Crystal; Space group; System; Method; Result
alpha″-Fe8N; -; (101) facet, 4.1 Å film; r²SCAN+SOC; "DOS within ~0.2 eV of EF 0.879 states/eV per atom; maximum atom-resolved spin moment 2.988 μ_B; largest magnitude of the atomic orbital moment μL 0.056 μ_B"
tetragonal Au4Pt5; I4/mmm; -; r²SCAN+SOC; DOS within ~0.2 eV of EF 0.722 states/eV per atom
orthorhombic Al5Zn2Sr; Immm; (010) facet, 18.3 Å film; DFT (PBEsol); DOS within ~0.2 eV of EF 0.356 states/eV per atom
hexagonal PtScMg; P-62m; (10-10) facet, 12.3 Å film; HSE03; DOS within ~0.2 eV of EF 0.625 states/eV per atom
CaFeC; P4/nmm; (100) surface, 12.0 Å film; mBEEF; DOS within ~0.2 eV of EF 0.502 states/eV per atom
orthorhombic Ti3C2N; Immm; (010) facet, 10.6 Å film; DFT (PBEsol); DOS within ~0.2 eV of EF 0.210 states/eV per atom
monoclinic Ag3BaSb2; C2/m; (110) facet, 13.2 Å film; r²SCAN+SOC; DOS within ~0.2 eV of EF 0.179 states/eV per atom
trigonal PtPdGe; P3m1; -; DFT (PBEsol); "DOS within ~0.2 eV of EF 0.328 states/eV per atom; VRH shear modulus G 50.90 GPa; Young's modulus E in the Hill approximation 138.4 GPa; second-order elastic constant C11 268.6 GPa; second-order elastic constant C12 169.2 GPa; second-order elastic constant C13 137.3 GPa"
trigonal Cu2YLaSi2; P-3m1; -; AM05; DOS within ~0.2 eV of EF 0.390 states/eV per atom
Pd2PtCo3; -; (100) slab, about 11 Å thick (on the ordered crystal's own axes), with Ir for the outermost Pd; DFT (r2SCAN); "DOS within ~0.2 eV of EF 0.868 states/eV per atom; spin polarization near the Fermi level -64.70 %; maximum atom-resolved spin moment 2.196 μ_B"
orthorhombic Mo2Si3C5; Imm2; (010) facet, 7.6 Å film; DFT (LDA); DOS within ~0.2 eV of EF 0.326 states/eV per atom
rhombohedral Ga3Co4Mg; R-3m; (11-20) facet, 4.0 Å film; DFT (PBEsol); "DOS within ~0.2 eV of EF 1.261 states/eV per atom; spin polarization near the Fermi level -62.24 %; maximum atom-resolved spin moment 1.289 μ_B"